Computed values

Task: estimate the LAK on r2SCAN geometries result for an In atom (bonded to 6 O; to 5 O without the defect; 2.76 Å from the defect) at interstitial H (charge -1; as a hydroxyl; nearest metals In at 2.5 Å, In at 2.5 Å, In at 2.8 Å, In at 3.0 Å and In at 3.3 Å) in amorphous In-Ga oxide (In:Ga = 3:1) (remark: such values missed their lab check, which had only other elements; a learned potential made the glass; it may ionize in a larger cell; metals trap two of the electrons, and in HSE06 such forms are almost never as stable as charge +1; includes a lasting rearrangement of the glass).
Answer: ¹¹⁵In nuclear quadrupole coupling constant (C_Q) -117 MHz

Q: What does r2SCAN meta-GGA give for an In atom (bonded to 5 O; 3.54 Å from the defect) at an O vacancy (charge 0; the missing O was bonded to 2 In, 1 Ga and 1 Zn; nearest metals Zn at 1.6 Å, Ga at 1.7 Å, In at 2.4 Å, In at 2.6 Å and In at 3.5 Å) in amorphous 2:3:1 indium-gallium-zinc oxide (remark: such values missed their lab check, which had only other elements; a learned potential made the glass)?
A: The ¹¹⁵In nuclear quadrupole coupling constant (C_Q) is 212 MHz and the asymmetry parameter of the nuclear quadrupole interaction is 0.21.

Task: estimate the HSE06 on r2SCAN geometries result for an In atom (with a share of the trapped electrons; neighbours O at 2.12, 2.15 and 2.26 Å; nearest metal Zn at 2.80 Å; 1.91 Å from the defect) at an O vacancy (charge 0; the missing O was bonded to 2 In and 2 Zn; nearest metals Zn at 1.8 Å, In at 1.9 Å, Zn at 2.1 Å, In at 2.4 Å and Ga at 3.4 Å) in amorphous 4:2:3 indium-gallium-zinc oxide (remark: such values missed their lab check, which had only other elements; a learned potential made the glass).
Answer: ¹¹⁵In nuclear quadrupole coupling constant (C_Q) 332 MHz and asymmetry parameter of the nuclear quadrupole interaction 0.31

Q: What does r2SCAN meta-GGA give for an In atom (bonded to 6 O at 2.12 to 2.60 Å) in amorphous 4:1:1 indium-gallium-zinc oxide (pristine, quenched model 5) (remark: such values missed their lab check, which had only other elements; a learned potential made the glass)?
A: The ¹¹⁵In nuclear quadrupole coupling constant (C_Q) is -193 MHz and the asymmetry parameter of the nuclear quadrupole interaction is 0.50.

Task: estimate the LAK on r2SCAN geometries result for an In atom (neighbours O at 2.06, 2.12, 2.18, 2.31 and 2.63 Å; H at 1.76 Å; nearest metal Ga at 3.12 Å; 1.76 Å from the defect) at an O vacancy with two H 2.2 and 4.7 Å away (charge +2; as one H on metal and a hydroxyl; the missing O was bonded to 2 In, 1 Ga and 1 Zn; the metals nearest to the vacant site are Zn at 2.0 Å, Ga at 2.1 Å, In at 2.5 Å, In at 2.9 Å and Ga at 3.2 Å) in amorphous In-Ga-Zn oxide (In:Ga:Zn = 1:2:1) (remark: such values missed their lab check, which had only other elements; a learned potential made the glass).
Answer: ¹¹⁵In nuclear quadrupole coupling constant (C_Q) -345 MHz and asymmetry parameter of the nuclear quadrupole interaction 0.46

Q: What does r2SCAN meta-GGA give for an In atom (neighbours O at 2.12, 2.14, 2.16, 2.17, 2.19 and 2.28 Å; nearest metal In at 3.13 Å; 2.7 Å from the defect) at interstitial H (charge +1; as a hydroxyl; nearest metals In at 2.6 Å, In at 2.7 Å, In at 2.7 Å, In at 2.8 Å and In at 2.8 Å) in amorphous In-Zn-O with In:Zn = 5:1 (remark: such values missed their lab check, which had only other elements; a learned potential made the glass)?
A: The ¹¹⁵In nuclear quadrupole coupling constant (C_Q) is -110 MHz and the asymmetry parameter of the nuclear quadrupole interaction is 0.79.

Q: What does r2SCAN meta-GGA give for an In atom (bonded to 5 O; 3.20 Å from the defect) at an O vacancy with one H 2.2 Å away (charge -1; as H on metal; the missing O was bonded to 2 In and 1 Zn; the metals nearest to the vacant site are In at 1.6 Å, In at 1.8 Å, Zn at 2.3 Å, In at 3.2 Å and In at 3.3 Å) in amorphous In-Zn-O with In:Zn = 1:1 (remark: such values missed their lab check, which had only other elements; a learned potential made the glass; the structure isn't a minimum in HSE06; it may ionize in a larger cell; metals trap two of the electrons, and in HSE06 such forms are almost never as stable as charge +1)?
A: The ¹¹⁵In nuclear quadrupole coupling constant (C_Q) is 296 MHz and the asymmetry parameter of the nuclear quadrupole interaction is 0.74.

Task: estimate the r2SCAN meta-GGA result for an In atom (bonded to 5 O at 2.07 to 2.23 Å) in amorphous In-Zn-O with In:Zn = 2:1 (pristine, quenched model 6) (remark: such values missed their lab check, which had only other elements; a learned potential made the glass).
Answer: ¹¹⁵In nuclear quadrupole coupling constant (C_Q) -206 MHz and asymmetry parameter of the nuclear quadrupole interaction 0.51

Q: What does HSE06 on r2SCAN geometries give for an In atom (neighbours O at 2.15, 2.17, 2.23, 2.24 and 2.26 Å; H at 1.74 Å; nearest metal Zn at 3.00 Å; 1.74 Å from the defect) at an O vacancy holding one H (charge -1; as H on metal; the missing O was bonded to 1 In, 1 Ga and 1 Zn; nearest metals Zn at 1.7 Å, Ga at 1.7 Å, In at 2.3 Å, In at 2.8 Å and Zn at 3.2 Å) in amorphous In-Ga-Zn oxide (In:Ga:Zn = 2:1:3) (remark: such values missed their lab check, which had only other elements; a learned potential made the glass; it may ionize in a larger cell; metals trap two of the electrons, and in HSE06 such forms are almost never as stable as charge +1)?
A: The ¹¹⁵In nuclear quadrupole coupling constant (C_Q) is -353 MHz and the asymmetry parameter of the nuclear quadrupole interaction is 0.31.

Q: What does r2SCAN meta-GGA give for an In atom (bonded to 6 O; 3.76 Å from the defect) (the higher in coupling of 2 such) at an O vacancy with one H 4.6 Å away (charge +1; as H on metal; the missing O was bonded to 1 In and 3 Zn; the metals nearest to the vacant site are Zn at 1.9 Å, Zn at 2.3 Å, In at 2.6 Å, Zn at 2.9 Å and Ga at 3.2 Å) in amorphous InGaZnO4 (cooled at 270 K/ps) (remark: such values missed their lab check, which had only other elements; a learned potential made the glass; includes a lasting rearrangement of the glass)?
A: The ¹¹⁵In nuclear quadrupole coupling constant (C_Q) is -99 MHz and the asymmetry parameter of the nuclear quadrupole interaction is 0.29.

Task: estimate the LAK on r2SCAN geometries result for an In atom (bonded to 5 O; 3.98 Å from the defect) at an O vacancy with one H 3.9 Å away (charge -1; as H on metal; the missing O was bonded to 2 In and 1 Zn; the metals nearest to the vacant site are Ga at 1.1 Å, Zn at 1.8 Å, Zn at 2.0 Å, In at 3.3 Å and Zn at 3.4 Å) in amorphous In-Ga-Zn oxide (In:Ga:Zn = 3:1:1) (remark: such values missed their lab check, which had only other elements; a learned potential made the glass; it may ionize in a larger cell; metals trap two of the electrons, and in HSE06 such forms are almost never as stable as charge +1; the sign means little, as η is near 1).
Answer: ¹¹⁵In nuclear quadrupole coupling constant (C_Q) -215 MHz

Task: estimate the HSE06 on r2SCAN geometries result for an In atom (bonded to 6 O at 2.08 to 2.35 Å) in amorphous 3:2:1 indium-gallium-zinc oxide (pristine, quenched model 3) (remark: such values missed their lab check, which had only other elements; a learned potential made the glass).
Answer: ¹¹⁵In nuclear quadrupole coupling constant (C_Q) -252 MHz

Q: What does LAK on r2SCAN geometries give for an In atom (bonded to 6 O; 3.89 Å from the defect) at an O vacancy holding one H (charge -1; as H on metal; the missing O was bonded to 1 In and 3 Zn; nearest metals Zn at 1.3 Å, In at 2.0 Å, Zn at 2.1 Å, Zn at 2.3 Å and Zn at 3.1 Å) in amorphous In-Zn oxide (In:Zn = 1:3) (remark: such values missed their lab check, which had only other elements; a learned potential made the glass; it may ionize in a larger cell; metals trap two of the electrons, and in HSE06 such forms are almost never as stable as charge +1)?
A: The ¹¹⁵In nuclear quadrupole coupling constant (C_Q) is -207 MHz.

Q: What does LAK on r2SCAN geometries give for an In atom (bonded to 6 O; 3.93 Å from the defect) at an O vacancy holding one H (charge -1; as H on metal; the missing O was bonded to 2 Ga and 1 Zn; nearest metals Ga at 1.5 Å, Ga at 1.5 Å, Zn at 2.1 Å, Zn at 3.5 Å and Zn at 3.6 Å) in amorphous 1:4:1 indium-gallium-zinc oxide (remark: such values missed their lab check, which had only other elements; a learned potential made the glass; metals trap two of the electrons, and in HSE06 such forms are almost never as stable as charge +1; the sign means little, as η is near 1)?
A: The ¹¹⁵In nuclear quadrupole coupling constant (C_Q) is -190 MHz.

Q: What does r2SCAN meta-GGA give for an In atom (bonded to 5 O; 2.54 Å from the defect) at interstitial H (charge +1; as a hydroxyl; nearest metals Zn at 2.4 Å, Zn at 2.4 Å, In at 2.5 Å, In at 2.6 Å and Ga at 2.7 Å) in amorphous 2:1:2 indium-gallium-zinc oxide (remark: such values missed their lab check, which had only other elements; a learned potential made the glass)?
A: The ¹¹⁵In nuclear quadrupole coupling constant (C_Q) is 215 MHz and the asymmetry parameter of the nuclear quadrupole interaction is 0.55.

Q: What does r2SCAN meta-GGA give for an In atom (bonded to 5 O; 3.40 Å from the defect) at an O vacancy holding one H (charge +1; as H on metal; the missing O was bonded to 2 In and 1 Ga; nearest metals Ga at 2.0 Å, In at 2.1 Å, In at 2.2 Å, In at 3.4 Å and In at 3.6 Å) in amorphous In-Ga oxide (In:Ga = 2:1) (remark: such values missed their lab check, which had only other elements; a learned potential made the glass; includes a lasting rearrangement of the glass)?
A: The ¹¹⁵In nuclear quadrupole coupling constant (C_Q) is 284 MHz and the asymmetry parameter of the nuclear quadrupole interaction is 0.14.